Calculated properties

compound, case, method, Wiberg index of the scissile Si–P bond to the leaving group, intrinsic atomic orbital partial charge on the central silicon atom [e], net atomic charge of the leaving P from IAO population analysis [e], bond order (Wiberg) of the nascent Si–O bond
second transition state in the aqueous oxidation of the Si-P bond of Si(OH)3-PH2 (a cluster model of phosphorus-doped silicon) by peracetic acid, "3 further explicit waters, etchant at 1 mol/L, multistep oxidation; at this point: Si-O forms", ωB97M-V/SMD//B3LYP-D4, 0.73, 1.63, 0.96, 0.18